Simulation summary

Formula & Space group & Functional & Calculated least direct gap [eV] \\
\hline
CdF6K2Ni & #225 & HSE06 hybrid DFT & 5.29 \\